Calculated properties

DFT (LDA) gives ZrSi2O6 in C222, #21 a volume of 16.9 A^3/atom.